Computed values

bare amorphous InGaZnO4, surface Zn atom (bonded to 4 O; 1.7 Å below the adsorbate-free surface's top heavy atom) beside intact adsorbed SiH3(NiPr2), coverage 0.86 per nm² / HSE06 ΔSCF on r2SCAN+rVV10 geometries (remark: its lab check passed, but had no case like this; one small patch, and a learned potential made the glass; partly dissociated, with a bond stretched by over 18%; its calibration, in a metal, may not carry over; at best metastable, as a reacted form is lower; a bond of the surface opens) / Zn 2p3/2 binding energy (referenced to the vacuum level of the adsorbate-free surface, calibrated to one measured line): 1027.31 eV